{"formula": "ZrTiSn", "sg": "P4/nmm", "case": "(101) surface, 10.6 Å film", "xc": "PBEsol", "density of electronic states g(E) within roughly 0.2 eV on either side of the Fermi level [states/eV per atom]": 1.281}
{"formula": "Mo2Ru3Ni", "sg": "P-6m2", "case": "(11-20) surface plane, slab thickness = 8.2 Å", "xc": "optPBE-vdW", "density of electronic states g(E) within roughly 0.2 eV on either side of the Fermi level [states/eV per atom]": 1.161, "spin polarization near the Fermi level [%]": -5.03, "largest local spin magnetic moment μ_spin [μ_B]": 0.246}
{"formula": "Ru3CuAl2", "sg": "P-3m1", "xc": "PBEsol", "density of electronic states g(E) within roughly 0.2 eV on either side of the Fermi level [states/eV per atom]": 1.073, "Voigt–Reuss–Hill shear modulus [GPa]": 107.2, "E_Hill [GPa]": 278.0, "elastic stiffness coefficient c11 [GPa]": 407.9, "elastic stiffness coefficient c12 [GPa]": 156.1, "elastic stiffness coefficient c13 [GPa]": 117.3}
{"formula": "TiSiSb", "sg": "P4/nmm", "case": "(100) surface plane, slab thickness = 10.8 Å", "xc": "vdW-DF-cx", "density of electronic states g(E) within roughly 0.2 eV on either side of the Fermi level [states/eV per atom]": 0.639}
{"formula": "CoPt3", "sg": "R-3m", "xc": "optB88-vdW", "density of electronic states g(E) within roughly 0.2 eV on either side of the Fermi level [states/eV per atom]": 1.141, "mean magnitude of the group velocity on the Fermi surface [10⁵ m/s]": 4.076, "spin polarization near the Fermi level [%]": -23.01, "largest local spin magnetic moment μ_spin [μ_B]": 1.927, "measured": "CoPt3 (L1_2 ordered, Pm-3m): ordered moment = 1.64 μB (for Co, bulk, chemically ordered, polarized neutron scattering)"}
{"formula": "NbWAl6", "sg": "C2/m", "xc": "AM05", "density of electronic states g(E) within roughly 0.2 eV on either side of the Fermi level [states/eV per atom]": 0.432}
{"formula": "Cu6InSn", "sg": "P-6m2", "xc": "BEEF-vdW", "density of electronic states g(E) within roughly 0.2 eV on either side of the Fermi level [states/eV per atom]": 0.301}
{"formula": "Ba3MgAg2", "sg": "P4/mmm", "case": "(110) surface plane, slab thickness = 5.7 Å", "xc": "HSE06", "density of electronic states g(E) within roughly 0.2 eV on either side of the Fermi level [states/eV per atom]": 0.804}